When V_O defect in amorphous In-Sn-Zn oxide, In/Sn/Zn = 3/1/2 (mean across sites) is calculated with DD-PBE0 (remark: a learned potential made the glass; leaves out levels buried in the valence band, so may be too shallow; some of its traps are shallow in r2SCAN, and may ionise in a larger cell), the EKS − E_CBM for the filled defect level, q = 0 is -1.53 eV.
We ran HISS on O-site vacancy in 1:2 Sn:Zn amorphous oxide (cation atomic ratio) (mean across sites) (remark: a learned potential made the glass; leaves out levels buried in the valence band, so may be too shallow; some of its traps are shallow in r2SCAN, and may ionise in a larger cell) and found that its EKS − E_CBM for the filled defect level, q = 0 is -1.89 eV.